| compound | space group | case | theory | remark | average carrier speed at the Fermi level [×10⁵ m/s] |
|---|---|---|---|---|---|
| orthorhombic TaSn2 | Fddd, No. 70 | r2SCAN structure, axes a < b < c | r2SCAN+SOC | - | 4.74 |
| Ca2Ir2Si | C2/c | r2SCAN structure, axes b < c < a | r2SCAN+SOC | - | 4.42 |
| TiCu3 | Pmmn | r2SCAN structure, axes a < c < b | LAK | - | 3.51 |
| hexagonal Mg3Hg | P63/mmc, No. 194 | r2SCAN structure | LAK | - | 9.05 |
| rhombohedral SnMo6Se8 | R-3, No. 148 | r2SCAN structure | r2SCAN+SOC | - | 1.83 |
| Lu4C7 | P21/c | r2SCAN structure, axes a < c < b | r2SCAN | its Fermi surface is small, so slight doping could change this greatly; it has a gap, or nearly one, in some functional, so may be no metal | 4.25 |
| Mg4Ir7As6 | Im-3m | r2SCAN structure | r2SCAN+SOC | - | 3.64 |
| hexagonal CaIn2 | P63/mmc, No. 194 | r2SCAN structure | LAK | - | 6.55 |
| rhombohedral TlMo6Se8 | R-3, No. 148 | r2SCAN structure | HSE06 | - | 2.13 |
| C14 Laves phase LuOs2 | - | r2SCAN structure | LAK | - | 3.49 |
| L21 Ni2CuSn | - | r2SCAN structure | HSE06 | the lattice has imaginary phonons at 295 K in one or more functionals | 9.56 |
| Mo3Sb7 | Im-3m | r2SCAN structure | HSE06 | - | 3.12 |
| hexagonal LuNi4B | P6/mmm, No. 191 | r2SCAN structure | HSE06 | - | 6.20 |
| mitrofanovite Pt3Te4 | - | r2SCAN structure | PBEsol | without dispersion, so weakly bound layers or chains may lie too far apart | 7.19 |
| Pd3Tl2S2 | R-3m | r2SCAN structure | r2SCAN+SOC | - | 3.97 |
| cubic La4MgIr | F-43m, No. 216 | r2SCAN structure | LAK | - | 1.87 |
| hexagonal LuPtAs | P63/mmc, No. 194 | r2SCAN structure | r2SCAN | - | 6.85 |
| orthorhombic Al2NiSc | Cmcm, No. 63 | r2SCAN structure, axes a < c < b | HSE06 | - | 6.54 |
| cubic Lu3TlC | Pm-3m, No. 221 | r2SCAN structure | PBEsol | its Fermi surface is small, so slight doping could change this greatly | 3.09 |
| L12 Pt3Ga | Pm-3m, No. 221 | r2SCAN structure | LAK | the lattice has imaginary phonons at 295 K in one or more functionals | 4.03 |
| orthorhombic BaRu3Sn6 | Cmcm, No. 63 | r2SCAN structure, axes c < a < b | HSE06 | - | 5.14 |
| LiMg2Ga | Fm-3m | r2SCAN structure | HSE06 | - | 7.17 |
| orthorhombic ReCoB | Pnma, No. 62 | r2SCAN structure, axes b < a < c | r2SCAN | - | 2.43 |
| C15 LaOs2 | Fd-3m, No. 227 | r2SCAN structure | PBEsol | - | 3.64 |
| La2Ni2Zn | Immm | r2SCAN structure, axes a < b < c | LAK | - | 3.81 |
| rhombohedral AgMo6S8 | R-3, No. 148 | r2SCAN structure | HSE06 | - | 2.57 |
| hexagonal Hf5Sn4 | P63/mcm, No. 193 | r2SCAN structure | HSE06 | - | 5.18 |
| Ti3O | P312 | r2SCAN structure | r2SCAN | - | 1.68 |
| fcc K | - | r2SCAN structure | r2SCAN | - | 8.43 |
| orthorhombic LuB2C | Pbam, No. 55 | r2SCAN structure, axes c < a < b | r2SCAN+SOC | - | 6.38 |
| B33 HfPt | - | r2SCAN structure, axes a < c < b | HSE06 | the lattice has imaginary phonons at 295 K in one or more functionals | 6.38 |
| cubic SrIrP | P213, No. 198 | r2SCAN structure | HSE06 | - | 6.01 |